DFT results

the aqueous cleavage of the Si-Ge bond of Si(GeH3)(OH)2-GeH3 (a cluster model of SiGe) by HF2⁻, 2 further explicit waters, etchant at 1 mol/L, associative path by ωB97M-V/SMD//B3LYP-D4 (remark: this method missed its lab check) -> Gibbs energy of the product complex relative to the separated reactants (25 °C) -95.6 kJ/mol
hydrolysis of the Si–O bond in SiF3-OAl(OH)2(H2O) (aluminum silicate cluster model) by water in aqueous solution, associative reaction in pure water with 3 more waters included explicitly by r2SCAN-D4/SMD//B3LYP-D4 (remark: this method missed its lab check; includes the metal's uptake of water; the metal may hold too few waters; forms with a further bridge, which can be much lower, were left out) -> Gibbs energy of the product complex relative to the separated reactants (25 °C) -0.3 kJ/mol